- trigonal ThZr3S8 (P-3m1, trigonal): r²SCAN+D4 E_f -1.86 eV atom⁻¹
- MgAl6O10 (Cm): r²SCAN D_calc 3.63 g/cm3, formation energy ΔE_cp relative to the most competing phases 38 meV per atom, cohesive energy (E_coh) 6.29 eV atom⁻¹
- orthorhombic NaAlZr2N4 (Cmcm, orthorhombic): r²SCAN+rVV10 magnetization M 0.00 μB/atom
- cubic PdAuIn2 (Fm-3m, cubic): r²SCAN bulk modulus 111 GPa
- monoclinic GaTi3O8 (C2/m, monoclinic): r²SCAN+U bulk modulus 212 GPa
- chalcopyrite-ordered Ga2SbAs: r²SCAN+rVV10 cell volume per atom 25.3 Å^3/atom
- ZnSbSe2S (P-3m1), (0001) surface: r²SCAN+rVV10 workfunction 5.45 eV
- tetragonal Zr4NbGe3 (I4/mcm, tetragonal), (110) slab: r²SCAN specific surface energy 1.89 J/m2
- CsCuTe (Cmcm): r²SCAN cell volume per atom 41.1 Å^3/atom
- A-site-ordered perovskite GdCu3Mn4O12: r²SCAN G 114 GPa, Young's modulus E 294 GPa
- tetragonal Ba4CaGa2Sb (I4/mcm, tetragonal): r²SCAN site magnetic moment (max.) 0.13 μ_B, magnetization 0.04 T, Fermi-level spin polarization magnitude 99 %
- La3BeN3 (P4/mmm): r²SCAN G 63 GPa, Young's modulus E 160 GPa
- cubic Ce3Pd4H12 (Im-3m, cubic): r²SCAN (remark: the magnetic order is undecided) magnetization M 0.00 μB/atom
- orthorhombic Sc5HfTaN8 (Immm, orthorhombic), (001) slab: r²SCAN specific surface energy 1.27 J/m2
- orthorhombic Mg2TeS (Pnma, orthorhombic): r²SCAN bulk modulus 42 GPa
- orthorhombic RbGdZnSe3 (Cmcm, orthorhombic): r²SCAN+U, at the ground state's structure Ce(III) 5d level depth below E_C (est.) -0.08 eV
- orthorhombic AgAl3As2S2 (Pmc21, orthorhombic): a search for surface states (r²SCAN) theoretical total extent of surface states into the band gap 0.00 eV, theoretical extent of occupied surface states into the band gap 0.00 eV, theoretical energy depth to which empty surface states extend into the bandgap 0.00 eV
- Sc2TeS2 (Fddd): HSE theoretical E_g 0.69 eV
- monoclinic K2Ni(CN)4 (P21/c, monoclinic): r²SCANh theoretical E_g 4.36 eV
- monoclinic Na4AlSe3 (C2/m, monoclinic), neutral Se vacancy, Se-rich limit: r²SCAN+rVV10 formation energy E_f 4.07 eV
- monoclinic NaRhP2O7 (P21/c, monoclinic): r²SCAN+rVV10 G 52 GPa, Young's modulus E 132 GPa
- NaLiSc2Hf4S12 (Cm): r²SCAN E_f -1.89 eV atom⁻¹
- tetragonal Ta5W17GaTe (I4mm, tetragonal): r²SCAN E_f -0.04 eV atom⁻¹
- tetragonal Ag2HgGeTe4 (I-4, tetragonal): r²SCAN+rVV10 G 14 GPa, Young's modulus E 37 GPa